DFT results

Q: What does MACE-MPA-0 (machine-learned potential) give for a (11-20)-oriented Cr2ZnC surface (R-3m) (5.6 Å thick)?
A: The specific surface energy is 2.31 J/m².

Q: What does rev-vdW-DF2 give for a (101)-oriented Rh3Si surface (I4/mcm) (10.8 Å thick) (remark: doubtful: it includes the strain energy of another functional's geometry)?
A: The specific surface energy is 2.27 J/m².